* gas-phase reaction Cr(vtms)(CO)5 → Cr(CO)5 + SiMe3(vinyl), vtms: vinyltrimethylsilane: ωB97M-V//PBE0-D3(BJ) (remark: this method missed its lab check) BDE_298 112.3 kJ/mol, Gibbs free energy change of the reaction at 298 K and 1 bar 54 kJ/mol, Gibbs free energy change of the reaction at 500 K and 1 bar 14 kJ/mol, Gibbs free energy change of the reaction at 700 K and 1 bar -26 kJ/mol
* the gas-phase reaction MoCl4(NMe2) → MoCl3(NMe2) + Cl: CCSD(T)//PBE0-D3(BJ) BDE_298 225.5 kJ/mol
* gas-phase reaction Al(NH2)2(NMe2) → Al(NH2)2 + NMe2: PBE0-D3(BJ) (remark: not checked against measurements) BDE_298 363.9 kJ/mol, reaction entropy change at 298 K, 1 bar 180 J/(mol K)
* gas-phase reaction AlBr3(OH2) → AlBr3 + H2O: ωB97M(2)//PBE0-D3(BJ) (remark: this method missed its lab check) BDE_298 104.6 kJ/mol
* gas-phase reaction Ru(acac)2(CO)2 → Ru(acac)(CO)2 + acac, acac: acetylacetonato: ωB97M(2)//PBE0-D3(BJ) (remark: not checked against measurements) BDE_298 335.0 kJ/mol
* gas-phase reaction GaCl2(NH2) → GaCl(NH2) + Cl: ωB97M-V//PBE0-D3(BJ) (remark: not checked against measurements) BDE_298 422.9 kJ/mol, Gibbs free energy change of the reaction at 298 K and 1 bar 381 kJ/mol, Gibbs free energy change of the reaction at 500 K and 1 bar 352 kJ/mol, Gibbs free energy change of the reaction at 700 K and 1 bar 323 kJ/mol
* gas-phase reaction GaCl3(OH2) → GaCl3 + H2O: r2SCAN-D4//PBE0-D3(BJ) (remark: this method missed its lab check) BDE_298 81.5 kJ/mol
* the gas-phase reaction MoCp(CO)2(NO) → Mo(CO)2(NO) + Cp: ωB97M-V//PBE0-D3(BJ) (remark: not checked against measurements; unsure, as CCSD(T) disagrees) BDE_298 501.9 kJ/mol, Gibbs free energy change of the reaction at 298 K and 1 bar 438 kJ/mol, Gibbs free energy change of the reaction at 500 K and 1 bar 393 kJ/mol, Gibbs free energy change of the reaction at 700 K and 1 bar 349 kJ/mol
* gas-phase reaction TaCl4(NHiPr) → TaCl4 + NHiPr: ωB97M-V//PBE0-D3(BJ) (remark: not checked against measurements) BDE_298 328.5 kJ/mol, Gibbs free energy change of the reaction at 298 K and 1 bar 271 kJ/mol, Gibbs free energy change of the reaction at 500 K and 1 bar 231 kJ/mol, Gibbs free energy change of the reaction at 700 K and 1 bar 191 kJ/mol
* gas-phase reaction ZrCp(OEt)3 → ZrCp(OEt)2 + OEt: ωB97M-V//PBE0-D3(BJ) (remark: not checked against measurements) BDE_298 441.0 kJ/mol, Gibbs free energy change of the reaction at 298 K and 1 bar 383 kJ/mol, Gibbs free energy change of the reaction at 500 K and 1 bar 340 kJ/mol, Gibbs free energy change of the reaction at 700 K and 1 bar 298 kJ/mol
* gas-phase reaction CF2 → CF + F: CCSD(T)//PBE0-D3(BJ) BDE_298 511.8 kJ/mol
* the gas-phase reaction In(OSiMe3)3 → In(OSiMe3)2 + OSiMe3: PBE0-D3(BJ) (remark: not checked against measurements) BDE_298 351.4 kJ/mol, reaction entropy change at 298 K, 1 bar 207 J/(mol K)